Computed values

1. Cr$_2$W (001) (space group I4/mmm), 17.6 Å thick film: DFT (PBEsol) work function 3.9 eV
2. Sc$_2$Y$_3$ (11$\bar{2}$0) (space group R$\bar{3}$m), 3.4 Å thick film: DFT (PBEsol) work function 3.0 eV
3. Sc5CoAg4 (space group P4/mmm), (101) surface, 9.6 Å film: hybrid DFT (HSE06) work function 3.5 eV
4. Ba2AgIn2 (space group C2/m), (010) surface, 5.2 Å film: HISS work function 2.4 eV
5. RuV$_2$ (001) (space group Cmcm), 10.5 Å thick film: DFT (r2SCAN) work function 4.7 eV
6. LaYNiCu (space group F-43m), (110) surface, 4.9 Å film: optB88-vdW work function 2.1 eV
7. Mg4Pt3 (space group R-3m), (0001) surface, 7.1 Å film: hybrid DFT (HSE06) work function 3.2 eV
8. Ag3Ga2, (0001) film, about 11 Å thick: DFT-LDA work function 4.2 eV
9. W$_4$Ta$_3$ (101) (space group I4/mmm), 9.5 Å thick film: DFT (PBEsol) work function 4.2 eV
10. CsRhSe2 (space group P-3m1), (11-20) surface, 5.8 Å film: DFT (r2SCAN) work function 3.1 eV
11. Fe5Pt2PdNi2 (space group P4/mmm), (110) surface, 5.6 Å film: DFT (PBEsol) work function 4.9 eV
12. WNb$_2$S$_4$Se$_2$ (space group Cm), 2D form, 2L: BEEF-vdW (remark: doubtful) work function 6.2 eV